First-principles data

According to LAK on r2SCAN geometries, a Zn atom (bonded to 3 O; 2.84 Å from the defect) at interstitial H (charge +1; as a hydroxyl; nearest metals In at 2.6 Å, Ga at 2.7 Å, Zn at 2.7 Å, Zn at 2.8 Å and Ga at 3.0 Å) in non-crystalline InGaZnO4 (remark: such values missed their lab check; a learned potential made the glass) has a ⁶⁷Zn NMR quadrupolar coupling parameter C_Q of 56.6 MHz.